Computed values

tetragonal Li4CdZnS4 (space group No. 111) was studied in r2SCANh, where its magnetic moment per atom equals 0.00 μB/atom.

Within DFT-r2SCAN, cubic CsNa4Ba (space group No. 216) is found to have a magnetic moment per atom of 0.00 μB/atom.

tetragonal germanium tetrafluoride (GeF4) (space group No. 139) was studied in optB86b-vdW, where its magnetic moment per atom equals 0.00 μB/atom.

Mg4CdZnN4 (space group P4/mmm) was studied in DFT-r2SCAN, where its magnetic moment per atom equals 0.00 μB/atom.

Within DFT-r2SCAN, Ba4Cu3Si20 (space group Pm-3n) is found to have a magnetic moment per atom of 0.00 μB/atom.

zinc-blende GeSi (space group No. 216) was studied in DFT-r2SCAN, where its magnetic moment per atom equals 0.00 μB/atom.

rhombohedral Th3PaC4 (space group No. 166) was studied in DFT-r2SCAN, where its magnetic moment per atom equals 0.00 μB/atom.

Within r2SCAN+rVV10, tetragonal Ga4SnGeTe2 (space group No. 121) is found to have a magnetic moment per atom of 0.00 μB/atom.

rhombohedral SbTe (space group No. 166) was studied in r2SCAN+D4, where its magnetic moment per atom equals 0.00 μB/atom.

3R-molybdenum disulfide (space group No. 160) was studied in vdW-DF3-opt2, where its magnetic moment per atom equals 0.00 μB/atom.

trigonal Hf2Zr3N4 (space group No. 164) was studied in DFT-r2SCAN, where its magnetic moment per atom equals 0.00 μB/atom.

Within DFT-HSE06, monoclinic Hg5CdS6 (space group No. 8) is found to have a magnetic moment per atom of 0.00 μB/atom.